Computed values

Task: estimate the r2SCAN+rVV10 with HSE06 band edges result for PbFCl-type LaSF(001) contacted by cubic Cu<sub>3</sub>Au(100) (remark: this method failed a lab check: a barrier's change between two metals on one substrate).
Answer: E<sub>c</sub> − E<sub>F</sub> at the interface -0.0846 eV and E<sub>F</sub> − E<sub>v</sub> at the interface 2.44 eV

Task: estimate the r2SCAN+rVV10 with HSE06 band edges result for cubic Ca<sub>3</sub>SnO(110) contacted by MAX-phase Zr<sub>2</sub>InN(10-10) (remark: this method failed a lab check: a barrier's change between two metals on one substrate).
Answer: E<sub>c</sub> − E<sub>F</sub> at the interface 0.556 eV and E<sub>F</sub> − E<sub>v</sub> at the interface -0.315 eV

Q: What does r2SCAN+rVV10 with HSE06 band edges give for tetragonal Ca<sub>4</sub>As<sub>2</sub>O(001) contacted by face-centered cubic Al(100) (remark: this method failed a lab check: a barrier's change between two metals on one substrate)?
A: The E<sub>c</sub> − E<sub>F</sub> at the interface is 0.732 eV and the E<sub>F</sub> − E<sub>v</sub> at the interface is 1.13 eV.

Task: estimate the r2SCAN+rVV10 with HSE06 band edges result for cubic RuSi(100) contacted by tetragonal VNi<sub>3</sub>(001) (remark: this method failed a lab check: a barrier's change between two metals on one substrate).
Answer: E<sub>c</sub> − E<sub>F</sub> at the interface 0.434 eV and E<sub>F</sub> − E<sub>v</sub> at the interface 0.262 eV